Computed values

According to PBEsol, VCrIr3Mn3 in P-6m2 (+2% uniaxial strain along [11-20], other dimensions held) (remark: doubtful: the cells may be in different spin or electronic states, so their differences needn't come from the stated change) has a minimum first-shell distance around Cr of 2.516 Å.